Simulation summary

formula; case; functional; remark; lower limit of log_10[R_uptake(W(110))/R_uptake(SiO2)] at 150 °C; lower limit of log_10[R_uptake(W(110))/R_uptake(SiO2)] at 250 °C; lower limit of log_10[R_uptake(W(110))/R_uptake(SiO2)] at 350 °C; upper limit of log10 of the uptake rate on W(110) over that on SiO2 at 150 °C; upper limit of log10 of the uptake rate on W(110) over that on SiO2 at 250 °C; upper limit of log10 of the uptake rate on W(110) over that on SiO2 at 350 °C
pristine W(110) compared to a-SiO2 with a surface OH density of 4.1 per nm²; "initial uptake of isopropoxodimethylaluminium after the inhibitor aniline (100 Pa; a full layer wherever it stays), precursor partial pressure 10 Pa"; transition-state theory on rev-vdW-DF2//r²SCAN+rVV10 (no better than guessing on published processes); "this method missed its lab check on sticking probabilities; first steps on ideal surfaces, not a film's selectivity; one patch of a glass that a learned potential made; the limits are for a further step that takes 1 s or no time; the reference surface relaxed to a lower form; the slab has a lower form; this approach missed its lab check on selectivity; uptake on SiO2 may be too high; uptake on W(110) is rough"; -1.5; -5.1; -7.4; 0.0; 0.0; 0.0